With r2SCAN meta-GGA, we obtain for hexagonal SiC (4H, P6₃mc) with 1.3×10²¹ Sb atoms/cm³ occupying 2.78% of the Si positions (ordered neutral k-site dopants, 4 C neighbors, undoped-host lattice (r2SCAN), site sym. 3m, w/o SOC) (remark: not checked against measurements; another form is close in energy, and other methods may prefer it) a Fermi level relative to the conduction band minimum in the rigid-band model of the undoped host with the same number of electrons of 0.378 eV and a Fermi-level density of states N(E_F) for the same number of electrons in rigid host bands of 7.7e+21 per eV per cm³. With rev-vdW-DF2, we obtain for AlHCl2 on Al/Sc-terminated Al3Sc(111) (remark: this method missed its lab check) an adsorption energy (negative values indicate binding) of -1.71 eV and a formation energy w.r.t. Al(s) + HCl(g) + H2(g) of -3.37 eV. With r2SCAN+rVV10, we obtain for the reaction HfCp(NMe2)3 → Hf(NMe2)3* + C5H5* (HfCp(NMe2)3 = (cyclopentadienyl)tris(dimethylamido)hafnium) on clean (001) surface of C54-type TiSi2 (surface cell area 1.57 nm²) (remark: not checked against measurements; other bonds change too; the slab has a lower form) an energy of the adsorbed products relative to the separated reactants of -2.38 eV. Calculations on the gas-phase dissociative electron attachment e⁻ + AlMe2(OEt) → AlMe2 + OEt⁻ with ωB97M-V//ωB97X-D3(BJ) (remark: not checked against measurements) yield a thermochemical onset at 0 K of 3.47 eV. With DD-PBE0, we obtain for H interstitial defect in amorphous InGaZnO4, cooling rate = 270 K/ps (averaged over sites) (remark: a learned potential made the glass; not checked against measurements) a depth of the (+1/-1) level below the conduction band edge with only the hydride included in charge state -1 of -0.38 eV. With r2SCAN+rVV10//rev-vdW-DF2, we obtain for CH3CNHCH2(ads) → CH3CNHCH(ads) + H(ads) on the Ru(0001) surface (remark: the same calculation in rev-vdW-DF2 missed its lab check) a forward activation barrier from the adsorbed reactant of 0.46 eV. Calculations on the point defect Sn_S in 2H-WS2 (#194) with r2SCAN+rVV10 with HSE06 band edges (remark: a charge may not be stable) yield a most positive stable charge state of 1 e. Calculations on a surface F atom (bonded to Si; level with the surface's top heavy atom; one of 8 alike) of Si(100)-(2×1):F with F–Si–Si–F dimers with r2SCAN+rVV10 yield a d_F-Si of 1.60 angstrom. With r2SCAN+rVV10 on rev-vdW-DF2 geometries, we obtain for an ordered monolayer of the carboxylic acid C7H6O2 (R-COOH → RCOO* + ½ H2, R = phenyl) on clean Mo(110) (4.77 molecules per square nanometre, with 2 in the computational cell) (remark: this kind of calculation missed its lab check; such changes were mostly too negative; a carboxylate has bent over, and binds through its carbon too) a work function difference (coated minus uncoated) of -1.46 eV. Calculations on the EI fragmentation TiH3(SH) + e⁻ → [SH]⁺ + TiH3 + 2e⁻ (gas phase) with r2SCAN-D4//ωB97X-D3(BJ) (remark: not checked against measurements) yield a thermochemical onset at 0 K of 13.82 eV. Calculations on the gas-phase dissociative electron attachment e⁻ + B(OMe) → B + OCH3⁻ with PBE0-D3(BJ)//ωB97X-D3(BJ) (remark: not checked against measurements) yield a thermochemical onset at 0 K of 4.73 eV. With RPBE//rev-vdW-DF2, we obtain for CH3C(O)CHC(O)CH2O(ads) → CH3C(O)CHC(CH2)O(ads) + O(ads) on the Cu(111) surface (remark: not checked against measurements) a Δ_rE for separately adsorbed species of 0.33 eV. Calculations on the reaction [C2H5O]* + Ru(EtCp)2 → EtCp* + [C2H5O]Ru(EtCp) (Ru(EtCp)2 = bis(ethylcyclopentadienyl)ruthenium) at a full inhibitor layer of ethanol (bound by EtOH → C2H5O* + ½ H2; 6.7 per nm²), less one molecule per cell, on clean W(110) (in-plane cell area 1.48 nm², pressure of the gas 10 Pa) with transition-state theory on rev-vdW-DF2//r2SCAN+rVV10 (remark: not checked against measurements; an inhibitor lifts off the surface, over an unknown barrier; from a constrained structure, not a true saddle; includes a rearrangement of the surface; the final products' energy is unknown; the reference layer relaxed to a lower form; the top may be a constrained point on the way into the layer; with estimated vibrations) yield a base-10 logarithm of the per-site net rate in s⁻¹ at 150 °C, assuming no competing reactions of -31.3, a base-10 logarithm of the per-site net rate in s⁻¹ at 250 °C, assuming no competing reactions of -25.7 and a base-10 logarithm of the per-site net rate in s⁻¹ at 350 °C, assuming no competing reactions of -21.8. With HSE06 hybrid DFT, we obtain for an H2O impurity (one molecule, intact or as two OH) in amorphous 2:1:1 In-Ga-Zn oxide (mean over sites beside voids, Fermi level at the conduction band minimum, against water vapour) (remark: a learned potential made the glass; not checked against measurements, and a related check on crystals missed; without dispersion) a formation energy (charge 0, as two hydroxyls) of -0.90 eV and a formation energy (charge 0, as a whole molecule) of -0.38 eV. Calculations on a C vacancy near the interface of SiO2 on 4H-SiC(11-20) (in 4H-SiC, 3.8 Å from interface 1, site coordinated by 4 Si) with HISS (remark: one site in one model; shallow levels aren't counted) yield a stable charge state at the VBM of 4H-SiC of 2 e and a q(E_F = E_C), 4H-SiC of -2 e. With one-shot HSE06 on r2SCAN+rVV10 orbitals and geometries, we obtain for a free-standing (111) film of 3 cation layers cut from polar orthorhombic (Pca21) HfO2 (polar axis c, bare) (remark: not checked against measurements; the k-mesh can miss a band edge) an EA (bulk band edge, positive polar face) of 1.34 eV and an electron affinity χ of the negatively poled surface, referenced to the bulk conduction band minimum of 2.53 eV.